DFT results

Compound & Case & Theory & Result \\
\hline
[Ta(C4H2O4)(OH)3(H2O)](aq) & octahedral, singlet, ligand bound by 2 carboxyl O; ligand, in any protonation state: maleate & B3LYP-D4/C-PCM with 12 explicit outer waters & avg. d(Ta–O_carboxyl) 2.070 Å; average Ta–O distance to the hydroxo ligands 1.903 Å; average Ta–OH₂ bond length 2.223 Å; hydrogen-bond number NHB (donor: solute, acceptor: outer waters) 5; number of hydrogen bonds accepted from outer-sphere water molecules 5 \\
[TaO(C3H7NO2)(OH)3(H2O)](aq) & octahedral, singlet, ligand bound by 1 carboxyl O, protonated at amine N; ligand, in any protonation state: L-alaninate & B3LYP-D4/C-PCM with 12 explicit outer waters & avg. d(Ta–O_carboxyl) 2.161 Å; average Ta–O distance to the oxo ligands 1.791 Å; average Ta–O distance to the hydroxo ligands 1.983 Å; average Ta–OH₂ bond length 2.411 Å; hydrogen-bond number NHB (donor: solute, acceptor: outer waters) 5; number of hydrogen bonds accepted from outer-sphere water molecules 5 \\